compound	space group	system	functional	remark	result
orthorhombic Hf0.5Zr0.5O2(100) film on an amorphous SiO2 substrate	-	Hf atom (bonded to 6 O at 2.03 to 2.22 Å; 2.1 Å from the defect's centre; 6.4 Å into the orthorhombic Hf0.5Zr0.5O2 from the interface) at an O vacancy (charge 0; 5.9 Å into the orthorhombic Hf0.5Zr0.5O2 from the interface) in a stack	PBEsol ΔSCF on HSE06 geometries	atoms' shifts narrowly missed their lab check; one small model of the interface; the alloy is an ordered stand-in; the frozen core made Hf's shifts 21% too large in test molecules	core-level Hf 4f binding-energy shift (relative to the same atom without the defect) -0.54 eV; initial-state part of the Hf 4f shift (relative to the same atom without the defect) -0.10 eV; final-state (screening) part of the Hf 4f shift (relative to the same atom without the defect) -0.44 eV
a-HfO2/a-InGa3Zn2O8 stack	-	Hf atom (bonded to 8 O at 1.99 to 2.40 Å; 3.2 Å from the defect's centre; 2.9 Å into the amorphous HfO2 from the interface) at an O vacancy with added N (charge +4; spin moment 1 μB; 0.3 Å into the amorphous HfO2 from the interface) in a stack	HSE06 ΔSCF	atoms' shifts narrowly missed their lab check; one small model of the interface; the mean of any spin-split line; includes a wider rearrangement of the stack; atoms move off their sites; the frozen core made Hf's shifts 21% too large in test molecules	core-level Hf 4f binding-energy shift (relative to the mean line inside the amorphous HfO2 without the defect) 0.49 eV
ordered Hf0.5Zr0.5O2	Pc	La(Hf)–Y(Zr), polar orthorhombic phase, Hf and Zr in alternate (001) planes, charge 0, atom: Hf with 8 O at 1.99 to 2.64 Å, 3.4 Å from the defect	HSE06 ΔSCF on r²SCAN geometries	such values missed their lab check, which had only other elements; the frozen core may make Hf's shifts 10 to 20% too large	core-level Hf 4f binding-energy shift (relative to the perfect crystal) 0.02 eV